optB88-vdW//rev-vdW-DF2 predicts that the reaction MoHCp(CO)3* → MoH(cyclo[CCHCHCHCH])(CO)3* + H* on Mo(110) precovered with 11.4 H per nm² (periodic surface cell of 1.75 square nanometres) (remark: the same calculation in rev-vdW-DF2 missed its lab check on clean surfaces' barriers; it may split as it lands; the barrier may be far too high, as the path may not begin at the reactant's lowest pose) has an activation barrier from the adsorbed reactant of 1.87 eV.
rev-vdW-DF2 predicts that the dehydrogenation of the ethyl ligand, Ru(C2H5)Cp(CO)2* → Ru(C2H4)Cp(CO)2* + H*, on Ru(0001) bearing 7.5 NH per nm² (periodic surface cell of 1.59 square nanometres) (remark: this method missed its lab check on clean surfaces' barriers; the layer has a lower arrangement that the search missed) has an activation barrier from the adsorbed reactant of 1.13 eV.
RPBE//rev-vdW-DF2 predicts that the reaction Ru(C6H6)(chd)* → Ru(cyclo[CCHCHCHCHCH])(chd)* + H* on Al/Ru-terminated RuAl(110) (chd: 1,3-cyclohexadiene) (remark: the reactant is unbound in this method, so this means little) has an activation barrier from the adsorbed reactant of 0.43 eV.
r2SCAN+rVV10//rev-vdW-DF2 gives the reaction HCHO* → CH2* + O* on Rh(111) precovered with 2.5 Me-amd per nm² (1.57 nm² cell, Me-amd: N,N'-dimethylacetamidinate) (remark: the same calculation in rev-vdW-DF2 missed its lab check on clean surfaces' barriers; the slab's lower magnetic state isn't used) an activation barrier from the adsorbed reactant of 1.20 eV and a reverse activation barrier from the separately adsorbed products of 1.51 eV.
r2SCAN+rVV10//rev-vdW-DF2 predicts that Al(CH3)F2* → Al(CH3)F* + F* on D0₂₃-ZrAl3(110), Al-terminated (remark: the same calculation in rev-vdW-DF2 missed its lab check) has an activation barrier from the adsorbed reactant of 0.55 eV and an energy of the transition state relative to the gas-phase reactant of -1.72 eV.
rev-vdW-DF2 gives the reaction SiH2I2* → SiHI2* + H* on Ru/Si-terminated CsCl-type RuSi(110) precovered with 5.1 I per nm² (periodic surface cell of 0.97 square nanometres) (remark: this method missed its lab check on clean surfaces' barriers) an activation barrier from the adsorbed reactant of 0.55 eV and an energy of the transition state relative to the gas-phase reactant of 0.02 eV.
r2SCAN+rVV10//rev-vdW-DF2 gives the reaction Al(CH3)ClI* → Al(CH3)I* + Cl* on Al/Cu-terminated η2-CuAl(001) (axes b < c < a) (remark: the same calculation in rev-vdW-DF2 missed its lab check) an activation barrier from the adsorbed reactant of 0.51 eV and an energy of the transition state relative to the gas-phase reactant of -1.80 eV.
r2SCAN+rVV10//rev-vdW-DF2 gives cyclo[C(O)CCH2CHCCCH2CH2]* + * → cyclo[CCCH2CH2CCCH2CH]* + O* over Ir(100) (remark: the same calculation in rev-vdW-DF2 missed its lab check) an activation barrier from the adsorbed reactant of 1.46 eV.
optB88-vdW//rev-vdW-DF2 predicts that the reaction Al(N(CH3)2)3* → Al(N(CH3)2)2* + N(CH3)2* on Al-terminated θ-CuAl2(001) precovered with 2.2 Me-amd per nm² (1.83 nm² cell, Me-amd: N,N'-dimethylacetamidinate) (remark: the same calculation in rev-vdW-DF2 missed its lab check on clean surfaces' barriers; the layer rearranges into a higher form than its reference, and a lower one may exist; the layer has a lower arrangement that the search missed) has an activation barrier from the adsorbed reactant of 1.17 eV.
r2SCAN+rVV10//rev-vdW-DF2 gives dissociation of adsorbed AlH3Cl into AlH3* and Cl* on Al-terminated NiAl(100) (remark: the same calculation in rev-vdW-DF2 missed its lab check) an activation barrier from the adsorbed reactant of 0.38 eV.
rev-vdW-DF2 gives the splitting of surface-bound Si3H8 into surface-bound SiH3SiH2SiH2 and H on the Ni/Si-terminated (111) face of NiSi already carrying 6.9 adsorbed chlorine atoms per square nanometer (periodic surface cell of 1.16 square nanometres) (remark: this method missed its lab check on clean surfaces' barriers; an adsorbed state may be short-lived) an activation barrier from the adsorbed reactant of 0.30 eV.
RPBE//rev-vdW-DF2 predicts that the formation of cyclo[CH2CH2CH2CH2CH]* and H* from cyclo[CH2CH2CH2CH2CH2]* on the Sc/Si-terminated ScSi(010) slab (bulk axes c < a < b) (remark: the reactant is unbound in this method, so this means little) has an activation barrier from the adsorbed reactant of 1.28 eV.
optB88-vdW//rev-vdW-DF2 predicts that SiH4(ads) → SiH3(ads) + H(ads) on Mo3Si(110) (Si termination, Br precoverage 7.4 nm⁻²) (periodic surface cell of 1.35 square nanometres) (remark: the same calculation in rev-vdW-DF2 missed its lab check on clean surfaces' barriers) has an activation barrier from the adsorbed reactant of 0.86 eV and an energy of the transition state relative to the gas-phase reactant of 0.61 eV.
optB88-vdW//rev-vdW-DF2 predicts that the dissociation of adsorbed SiH3N(CH3)2 into adsorbed SiH2N(CH3)2 and adsorbed H on the Si-terminated (011) surface of MnP-type RhSi (b < a < c setting) precovered with 10.1 F per nm² (periodic surface cell of 1.58 square nanometres) (remark: the same calculation in rev-vdW-DF2 missed its lab check on clean surfaces' barriers; the surface itself rearranges; the layer rearranges into a lower form than its reference; it may split as it lands; the layer has a lower arrangement that the search missed; counts from the reactant's rearranged layer; may include a further rebuilding of the surface) has an activation barrier from the adsorbed reactant of 0.20 eV.
RPBE//rev-vdW-DF2 gives the reaction CH3C(CH2)N* → CH3CN* + CH2* on Si-terminated CoSi2(111) precovered with 5.4 N per nm² (1.12 nm² cell) (remark: the surface itself rearranges; the layer has a lower arrangement that the search missed; the barrier may be too high, as the path starts above the reactants' lowest state; may include a further rebuilding of the surface; the layer is metastable) an activation barrier from the adsorbed reactant of 2.44 eV.
RPBE//rev-vdW-DF2 predicts that the reaction AlI3* → AlI2* + I* on Al-terminated γ-TiAl(110) precovered with 17.5 F per nm² (periodic surface cell of 1.37 square nanometres) (remark: the surface itself rearranges; the layer rearranges into a higher form than its reference, and a lower one may exist; it may split as it lands; the layer has a lower arrangement that the search missed; the layer rearranges into a lower form than its reference; the search may have missed a lower arrangement of the layer; may include a further rebuilding of the surface; the path may rise further; only an estimate, as no saddle converged) has an activation barrier from the adsorbed reactant of 0.64 eV.